{"compound": "ZrNbO4", "space_group": "I-4m2", "method": "SevenNet-l3i5 (machine-learned potential)", "volume [Å³/atom]": 14.3}
{"compound": "CdBiI", "space_group": "P21/m", "method": "rVV10", "density [g/cm³]": 6.755, "mean distance to the nearest neighbour [Å]": 2.917, "lattice constant a [Å]": 5.138, "lattice constant b [Å]": 4.534, "lattice constant c [Å]": 9.686, "β of the conventional cell [°]": 102.4}
{"compound": "YRu2BP", "space_group": "Cmcm", "method": "DFT (r2SCAN)", "density of states within about 0.2 eV of the Fermi level [states/eV per atom]": 0.448, "shear modulus (Hill average) [GPa]": 75.17, "Young's modulus (Hill average) [GPa]": 199.5, "Poisson's ratio (Hill average)": 0.327, "longitudinal speed of sound in a polycrystal [km/s]": 6.294, "transverse speed of sound in a polycrystal [km/s]": 3.192}
{"compound": "C8H18As2O4", "space_group": "C2/m", "method": "r2SCAN+rVV10", "theoretical band gap [eV]": 4.62}
{"compound": "BaScGeF", "space_group": "P4/nmm", "method": "B1WC", "theoretical band gap [eV]": 1.56}
{"compound": "WRu8", "space_group": "I4/mmm", "method": "DFT (LDA)", "density of states within about 0.2 eV of the Fermi level [states/eV per atom]": 1.066}
{"compound": "AgAuSrO2", "space_group": "C2/c", "method": "DFT-PBEsol", "theoretical smallest direct gap [eV]": 1.643}
{"compound": "fluorite-type AuIn2", "system": "+1.8% [001]/[110] shear strain", "method": "hybrid DFT (HSE06)", "remark": "doubtful: the k-mesh, or the interpolation on it, may be too coarse", "density of states within about 0.2 eV of the Fermi level [states/eV per atom]": 0.305, "mean Fermi velocity [10⁵ m/s]": 13.67}
{"compound": "VPd3", "space_group": "Fmmm", "system": "+1% isotropic strain within the (001) plane", "method": "DFT-PBEsol", "longest distance from V to its first shell of neighbours [Å]": 2.726, "strain normal to the (001) plane [%]": -1.163}
{"compound": "Pd2Co3In3", "space_group": "P-62m", "method": "optPBE-vdW", "density of states within about 0.2 eV of the Fermi level [states/eV per atom]": 1.026, "spin polarisation near the Fermi level [%]": -65.59, "largest spin moment on one atom [μB]": 1.395}
{"compound": "Nb7Ge", "space_group": "I4/mmm", "system": "uniaxial [110] strain of -3%", "method": "PET-OMat-S (machine-learned potential)", "volume [Å³/atom]": 17.9}
{"compound": "Cs2Ba2STe2", "space_group": "C2/m", "system": "cell parameters taken from Cs2Pb2STe2", "method": "hybrid DFT (HSE06)", "theoretical band gap [eV]": 2.86}